Computed values

GeInS₃ (space group P3̄1m) | DFT-HSE06 | hole Fermi surface complexity factor (HSE06) 6.2 | HSE06 hole effective mass along the lightest direction 0.60 m₀ | largest principal hole effective mass (HSE06) 2.40 m₀ | smallest HSE06 direct gap between the top two valence bands near the band edge 0.41 eV | assured HSE06 complexity factor for holes 6.2 | assured hole DOS mass m_dh calculated with the HSE06 hybrid functional 4.01 m₀